A C atom (in C4F6; bonded to 2 C and F) of reacted hexafluorobutadiene (inserted into a surface Si-O bond) on dehydrated amorphous SiO2 with strained, exposed Si sites and 1.4 free OH/nm² (coverage 0.69 per nm²) was studied in PBEsol ΔSCF on r2SCAN+rVV10 geometries (remark: not checked against measurements; one small patch, and a learned potential made the glass; the surface is metastable, as it has a lower form; other products may be lower), where its core-level C 1s binding-energy shift (relative to C bonded to 2 C and F in gaseous C4F6) equals -0.79 eV.